GaAl₃As₂Sb₂ (space group Cm) by r2SCAN meta-GGA -> hole effective mass m_h* harmonically averaged over directions 0.189 m₀, G_H 38.29 GPa, VRH Young's modulus 95.60 GPa, Hill-averaged Poisson ratio 0.248, H_V (empirical estimate) 5.781 GPa, aggregate compressional wave velocity V_P 5.128 km s⁻¹
NaLiZnTe₂ (space group P3m1) by DFT-LDA -> hole effective mass m_h* harmonically averaged over directions 0.326 m₀
InAl₄As₃Sb₂ (space group Cm) by DFT (PBEsol) -> hole effective mass m_h* harmonically averaged over directions 0.167 m₀, G_H 32.09 GPa, VRH Young's modulus 81.83 GPa, Hill-averaged Poisson ratio 0.275, H_V (empirical estimate) 4.846 GPa
LuScC3N6 (space group R3) by HSE12s -> hole effective mass m_h* harmonically averaged over directions 1.104 m₀